Simulation summary

Formula & Symmetry & System & Method & Result & experiment \\
\hline
fluorite SrF2 & - & - & LDA & E_f -4.2 eV atom⁻¹ & formation enthalpy -289 kcal/mol, or -4.177 eV/atom (298 K) \\
TiZrNTe2 & - & vanadium substituting for Zr in a sheet, substituted fraction x = 1/7 & PBEsol & DOS within ~0.4 eV of EF 0.462 states/eV per atom & - \\
rock salt LaTe & Fm-3m & Sc substituting for La, substituted fraction x = 1/16 & r2SCAN & DOS within ~0.4 eV of EF 0.707 states/eV per atom & - \\
cubic Au3Li & Pm-3m & (111) surface, film 9.2 angstroms in thickness & PW91 & work function 4.6 eV & - \\